First-principles data

r2SCAN+rVV10 with HSE06 band edges run on Cd₂HgSeS₂ [No. 36], V_Hg center, in the growth that favours it most (remark: further charges may be stable) finished: E_f(q = +4, EF = E_VBM) = 1.53 eV, E_f(q = +3, EF = E_VBM) = 1.26 eV, E_f(q = +2, EF = E_VBM) = 1.03 eV, E_f(q = +1, EF = E_VBM) = 2.04 eV, E_f(q = 0, EF = E_VBM) = 2.06 eV, E_f(q = -1, EF = E_VBM) = 2.54 eV